Computed values

| Formula | Space group | Case | Functional | Remark | Result | measured |
|---|---|---|---|---|---|---|
| trigonal CoPtNi2Si5 | P3m1 | - | HSEsol | - | D(E) averaged from about 0.2 eV below to about 0.2 eV above E_F 0.279 states/eV per atom | - |
| orthorhombic SrGaF5 | Immm | - | r2SCAN | - | volume per atom 15.9 Å³/atom | - |
| rhombohedral CrNiF6 | R-3 | -3% biaxial strain in the (0001) plane | r2SCAN | - | volume per atom 10.9 Å³/atom | - |
| η-Cu2In | - | - | PBEsol | - | formation energy per atom 0.06 eV per atom | formation enthalpy = -24 kJ/mol (η) |
| cubic Cr3In | Pm-3n | - | BEEF-vdW | - | formation energy per atom 0.47 eV per atom | - |
| orthorhombic Zr4AlIn | Pmma | - | HSE06 | - | D(E) averaged from about 0.4 eV below to about 0.4 eV above E_F 0.756 states/eV per atom | - |
| tetragonal Rb2CdPbTe4 | I-42m | - | r2SCAN | - | unit-cell edge length a 8.964 Å; lattice parameter c 7.522 Å; calculated density 5.500 g/cm^3; ⟨d_NN⟩ 3.101 Å | - |
| monoclinic Cd2SnSe3S | Cc | - | PET-OMAD-S (machine-learned potential) | - | formation energy per atom -0.40 eV per atom | - |
| tetragonal Bi2OTe2 | P4/nmm | at 2 GPa | TASK | - | theoretical minimum direct band gap 1.025 eV | - |
| orthorhombic Ti6Co4Si3Ge3 | Amm2 | - | SevenNet-0 (machine-learned potential) | without LO-TO splitting | maximum zone-center phonon frequency (no LO-TO splitting) 411 cm^-1 | - |
| orthorhombic UFeS3 | Cmcm | - | LDA | - | volume per atom 15.5 Å³/atom | - |
| monoclinic RuO4 | C2/c | at 2 GPa | TASK | doubtful | hole effective mass m_h* harmonically averaged over directions 4.699 m_e | - |